Calculated properties

C10H10Cl4N2Pt in C2/m
functional: DD-r2SCANH
calculated band gap: 3.18 eV